First-principles data

Compound; Symmetry; Theory; Result
Ag3MoI2Cl6; C2/m; HSE06; "largest sphere-integrated Mo moment magnitude 1.26 μ_B; largest sphere-integrated I moment magnitude 0.11 μ_B"
Mg2CoO4 (magnesium cobalt oxide); Fd-3m; HSE06; "largest sphere-integrated Co moment magnitude 3.16 μ_B; largest sphere-integrated O moment magnitude 0.33 μ_B"